DFT results

LAK on r2SCAN geometries gives an H atom (of a hydroxyl; nearest O at 0.984 and 1.66 Å; its O has Zn at 1.95 Å (which has 4 O), In at 2.17 Å (4 O)) at interstitial H (charge -1; as a hydroxyl; nearest metals Ga at 2.5 Å, Zn at 2.5 Å, In at 2.6 Å, In at 2.6 Å and Zn at 3.3 Å) in amorphous InGaZnO<sub>4</sub> generated with a cooling rate of 3 K/ps (remark: such values missed their lab check, which had only other elements; a learned potential made the glass; it may ionize in a larger cell; metals trap two of the electrons, and in HSE06 such forms are almost never as stable as charge +1) a ²H NMR quadrupolar coupling parameter C_Q of 0.227 MHz and a quadrupolar asymmetry parameter η<sub>Q</sub> of 0.04.